{"compound": "N2SY2Zn", "space_group": "R-3m", "system": "temperature: 300", "method": "Boltzmann equation in r2SCAN", "r2SCAN direction-averaged lattice thermal conductivity κL at 300 K [W/(m K)]": 18.7}
{"compound": "Bi3Br3O2S", "space_group": "P4mm", "method": "HSE06 hybrid DFT", "calculated minimum direct band gap [eV]": 1.44}
{"compound": "InSn2Sr", "space_group": "I4/mcm", "method": "r2SCAN+rVV10, from the optical spectrum", "ωp,intra [eV]": 4.44}
{"compound": "F6Na2PbSn", "space_group": "R3", "method": "r2SCAN meta-GGA", "maximum thickness-shear mode (TSM) coupling k² [%]": 68.1}
{"compound": "Hf3Ir2Si3", "space_group": "Cmcm", "method": "a learned potential, quasi-harmonic to first order, on a structure that the potential relaxed and DFT didn't", "direction-averaged linear CTE at 300 K (MLIP) [ppm/°C]": 7.1, "average linear CTE (300–1000 K, MLIP) [ppm/°C]": 7.6, "average Grüneisen parameter at 300 K from a machine-learning potential": 1.87, "αV KT (300 K, ML potential) [MPa/K]": 4.32, "αa(300 K) from a machine-learned interatomic potential [ppm/°C]": 10.3, "MLIP-predicted axial thermal expansion coefficient αb at 300 K [ppm/°C]": 2.2}
{"compound": "elpasolite Cl6Cs2NaSc", "method": "r2SCAN+rVV10", "maximum eigenvalue of the hole effective-mass tensor [m₀]": 2.33, "splitting between the top two valence bands at the VBM [eV]": 0.00, "minimum CB to CB+1 separation ΔE_min around the CBM [eV]": 0.00, "minimum energy spacing between the highest and second-highest valence bands near the band edge [eV]": 0.00, "energy separation between the CBM and the opposite-spin conduction band edge [eV]": 0.00, "absolute VBM offset between spin channels [eV]": 0.00}
{"compound": "AlCuI4", "space_group": "I-4", "method": "r2SCAN+rVV10", "Vzz(I) [10²¹ V/m²]": 41.47, "EFG asymmetry parameter η at I": 0.74, "¹²⁷I NQR frequency ν2 (±3/2 ↔ ±5/2) [MHz]": 190.6}
{"compound": "GeI2Y2", "space_group": "R-3m", "method": "vdW-DF3-opt2", "mass density [g/cm^3]": 5.24, "energy relative to competing phases [meV/atom]": -47}
{"compound": "Bi2CsHTi2", "space_group": "P4/mmm", "method": "r2SCAN+rVV10", "V/N [Å3/atom]": 26}
{"compound": "Li2O11Si5", "space_group": "Aem2", "method": "r2SCAN+rVV10", "min. optical phonon freq. (Γ point) [cm-1]": 53, "maximum zone-center phonon frequency with LO-TO splitting [cm-1]": 1283}
{"compound": "RhSiV", "space_group": "Pnma", "system": "non-spin-polarized", "method": "r2SCAN meta-GGA", "mass density [g/cm^3]": 7.52, "cohesive energy [eV per atom]": 5.64, "D(EF) [per eV per atom]": 0.273}
{"compound": "NaSn", "space_group": "P4/mmm", "method": "r2SCAN+rVV10", "total magnetic moment per atom [Bohr magnetons per atom]": 0.0}
{"compound": "OSiSr3", "space_group": "R-3c", "method": "HSE06 hybrid DFT", "ΔEf [eV per atom]": -1.4}
{"compound": "GeTeTi", "space_group": "P4/nmm", "method": "r2SCAN meta-GGA", "mass density [g/cm^3]": 6.32, "energy relative to competing phases [meV/atom]": 14, "cohesive energy [eV per atom]": 4.23, "D(EF) [per eV per atom]": 0.30}
{"compound": "Ag3Sn", "space_group": "Pm-3m", "method": "DFT (PBEsol)", "electron-phonon-coupling-weighted log-average phonon energy [meV]": 9.2, "electron–phonon coupling constant times mean square phonon energy [meV²]": 42}
{"compound": "Br3Li2Pr", "space_group": "R3m", "method": "r2SCAN meta-GGA", "mass density [g/cm^3]": 4.71, "energy relative to competing phases [meV/atom]": 44, "D(EF) [per eV per atom]": 0.06}